Calculated properties

TiO2:Mg (rutile, 1 Mg_Ti + 1 V_O in 8 f.u.), lowest arrangement found, (110) film at +2% biaxial strain, space group P1, the ideal rutile cell's axes a ≤ b by r²SCAN+rVV10 (remark: not checked against measurements; for one orientation of the dopants; undoped rutile TiO2 comes out much too soft; includes local shifts around the defects) → average polar displacement of Ti along a 0.032 Å, b component of the average Ti polar displacement 0.045 Å, mean Ti polar displacement ⟨uc⟩ 0.068 Å
polar Pca2₁ phase of ZrO2 with 12.5 cat.% Y and 12.5 cat.% Ta, stress-free, one quasi-random Zr24Y4Ta4O64 cell, uniform polarization reversal with the polar and spacer layers swapping roles by HSE06 on r²SCAN+rVV10 geometries (remark: another path to the same state is lower) → calculated E_gap (at the transition state) 5.74 eV
unsupported (011) nanosheet comprising 7 cationic layers of m-HfO2 (P21/c), bare by PBEsol on r²SCAN+rVV10 geometries (remark: not checked against measurements) → surface energy σ (mean of both faces) 1.79 J/m^2, relative energy ΔE referenced to monoclinic P21/c bulk 595.3 meV per cation, abs. face-to-face vacuum-level offset 0.47 eV
amorphous InGaZnO4, Zn atom (bonded to 3 O; to 5 O without the defect; 1.78 Å from the defect) at an O vacancy (charge 0; the missing O was bonded to 1 Ga and 2 Zn; nearest metals Zn at 1.6 Å, Ga at 1.7 Å, Zn at 1.8 Å, Zn at 2.7 Å and Zn at 3.3 Å) by LAK on r²SCAN geometries (remark: such values missed their lab check; a learned potential made the glass) → ⁶⁷Zn quadrupole coupling constant (C_Q) -22.6 MHz
copper (space group Fm-3m), substitutional Mg-F pair (both on Cu sites), 108-site supercell, 1.90 Å apart, on lattice sites 2.53 Å apart, sharing 4 host neighbours by DFT (r2SCAN) → closest F-Cu contact 2.40 Å, offset Δr(F) from the lattice site 0.58 Å
a-In-Ga-Zn-O (In:Ga:Zn = 4:2:3) containing an H_i defect, 168-atom sample no. 3 by DD-PBE0 + transition-state theory with r²SCAN prefactors (remark: a learned potential made the glass; the activation energy is too high, to judge by measurements; corrected for the glass's own relaxation) → log₁₀ Dq (cm² s⁻¹), q = +1, at 100 °C -18.9, log₁₀ Dq (cm² s⁻¹), q = +1, at 200 °C -15.0, log₁₀ Dq (cm² s⁻¹), q = +1, at 300 °C -12.5, log₁₀ Dq (cm² s⁻¹), q = +1, at 400 °C -10.8
hexagonal La2O3 (space group P-3m1), Er on La's site by DFT (r2SCAN) → N_unpaired (excluding 4f, q = +2) 0.0, N_unpaired (excluding 4f, q = 0) 0.0, N_unpaired (excluding 4f, q = -1) 1
amorphous SiOCN with 11% H (modelled as Si40O40N18C10H14), one triplet O2 molecule, at one cell's lowest site, centred 2.8 Å from the nearest atom of the undisturbed glass, closest contact O to H 2.66 Å by PBE0-D3(BJ) on r²SCAN+rVV10 geometries (remark: not checked against measurements; the glass is a bond-switching model; the search can miss sites where the gas takes an electron or reacts) → gas insertion energy E_ins (w.r.t. the free gas, negative for binding) -0.22 eV
gas-phase reaction TiCl3(OEt) → TiCl3 + OEt by a collision-limit estimate on PBE0-D3(BJ) (remark: not checked against measurements) → log10 of the upper-bound first-order rate constant (s⁻¹) in the high-pressure limit at 200 °C -22.3, log10 of the upper-bound first-order rate constant (s⁻¹) in the high-pressure limit at 300 °C -15.0, log10 of the upper-bound first-order rate constant (s⁻¹) in the high-pressure limit at 400 °C -9.9
H atom transfer from adsorbed CH2OH to the Si-terminated Mo3Si(110) surface, leaving CHOH* by optB88-vdW//rev-vdW-DF2 (remark: not checked against measurements) → reaction energy with each species adsorbed separately 0.58 eV
SbBr + H⁺ dissociation channel of isolated SbHBr⁺ by ωB97M-V//ωB97X-D3(BJ) (remark: not checked against measurements) → E_diss at 0 K 7.62 eV
gas-phase dissociation SnF4(PMe3)⁺ → SnF4⁺ + PMe3 by ωB97M-V//ωB97X-D3(BJ) (remark: not checked against measurements) → E_diss at 0 K 6.43 eV
C2H2* dissociation to 2 CH* on Rh(111) pre-covered with 4.0 I atoms/nm², 1.01 nm² cell by harmonic transition-state theory on rev-vdW-DF2 (remark: this method missed its lab check on clean surfaces' barriers; any barrier to entering the layer is left out; only an estimate, as no saddle converged) → log₁₀ of the reaction probability per gas-surface collision at 300 °C, without blocking by the layer 0.0
the third transition state in the aqueous cleavage of the Si-Si bond of Si(OH)-Si at a corner of a ten-atom cage cut from silicon and capped with H, as on a (111) face (a cluster model of silicon) by water, 3 further explicit waters, in pure water, associative path; at this point: 2 H transfers by ωB97M-V/SMD//B3LYP-D4 → intrinsic atomic orbital partial charge on the central silicon atom 1.09 e, intrinsic atomic orbital (IAO) charge of the departing silicon -0.13 e
the gas-phase dissociative ionization e⁻ + Mg(NH2)(NEt2) → Mg(NH2)⁺ + NEt2 + 2 e⁻ by B2GP-PLYP-D3(BJ)//ωB97X-D3(BJ) (remark: not checked against measurements) → Eth (thermochemical, 0 K) 10.17 eV
outward diffusion of H at the Si-terminated NiSi2(111) surface, the most weakly bound atom of an adsorbed layer of 9.8 H atoms/nm² (5 per cell), with the others left on the surface, from its most stable site 2.58 to 5.16 Å deep to that up to 2.58 Å deep, no tunneling by r²SCAN+rVV10 + harmonic transition-state theory on rescaled rev-vdW-DF2 geometries and vibrations (remark: not checked against measurements; almost no barrier, so only a formal rate) → log10 of the rate coefficient in 1/s at 200 °C 12.8, log10 of the rate coefficient in 1/s at 300 °C 12.8, log10 of the rate coefficient in 1/s at 400 °C 12.8
the reaction CHNH2* → CNH2* + H* on Co(0001) by RPBE//rev-vdW-DF2 (remark: the program warned about an electronic state) → forward activation barrier from the adsorbed reactant 0.03 eV
Al substituting for Sc at the Σ5 (210)[001] symmetric tilt grain boundary in L12 Al3Sc, one antisite atom per 1.12 nm² by DFT-PBEsol (remark: not checked against measurements) → Rice-Wang change in reversible work of separation per antisite atom (negative if embrittling), with no redistribution of the antisite atom after cleavage -0.06 eV
the gas-phase dissociative ionization e⁻ + TaOF2 → TaF2 + O⁺ + 2 e⁻ by B2GP-PLYP-D3(BJ)//ωB97X-D3(BJ) (remark: not checked against measurements; a ground state's spin is unsure) → Eth (thermochemical, 0 K) 21.79 eV
a-In–Ga–Zn–O with cation ratio In:Ga:Zn = 3:2:1, O atom (bonded to 1 In, 1 Ga and 1 Zn; 3.29 Å from the defect) at an O vacancy holding one H (charge -1; as H on metal; the missing O was bonded to 3 In and 1 Ga; nearest metals Ga at 1.6 Å, In at 1.7 Å, In at 2.3 Å, In at 2.5 Å and Ga at 3.7 Å) by HSE06 on r²SCAN geometries (remark: such values missed their lab check; a learned potential made the glass; it may ionize in a larger cell; metals trap two of the electrons, and in HSE06 such forms are almost never as stable as charge +1) → NQCC C_Q for ¹⁷O 5.08 MHz
LuNi2 Laves phase (space group Fd-3m), r2SCAN structure by PBEsol + Boltzmann transport with a constant mean free path (remark: the same calculation in r2SCAN missed its lab check) → effective carrier density derived from the magnitude of the averaged Hall coefficient at 295 K 5.91 ×10²² cm⁻³, Hall mobility μH at 295 K per nanometer of mean free path 0.672 cm² V⁻¹ s⁻¹
Mg-doped polar orthorhombic Hf0.5Zr0.5O2 (Pca2₁) with Mg on 3.12% of cation sites and charge-compensating vacancies on 1.56% of O sites, (111) film at -2% biaxial strain, one quasi-random Zr16Hf15MgO63 cell by DFT-PBEsol (remark: not checked against measurements) → unit-cell dimension a 5.189 Å, b-axis lattice parameter 5.008 Å, unit-cell dimension along the c axis 5.036 Å
the reaction SiI2N(CH3)2* → N(CH3)2* + SiI2* on Si-terminated TiSi(210) (axes b < c < a) by harmonic transition-state theory on rev-vdW-DF2 (remark: this method missed its lab check on barriers; the barrier may be too low, as DFT didn't follow the whole path) → log10 of the forward rate coefficient in s⁻¹ at 200 °C -2.6, log10 of the forward rate coefficient in s⁻¹ at 300 °C 0.0, log10 of the forward rate coefficient in s⁻¹ at 400 °C 1.8
gaseous SnCl2(SMe2), name: dichloro(dimethyl sulfide)tin by binary-encounter-Bethe (BEB) theory on Hartree-Fock orbitals with an ωB97M-V threshold (remark: not checked against measurements) → ionization rate constant Kiz for Maxwellian electrons at Te = 2 eV 6.2e-16 m³/s, ionization rate constant Kiz for Maxwellian electrons at Te = 3 eV 4.8e-15 m³/s, ionization rate constant Kiz for Maxwellian electrons at Te = 5 eV 2.9e-14 m³/s, ionization rate constant Kiz for Maxwellian electrons at Te = 10 eV 1.5e-13 m³/s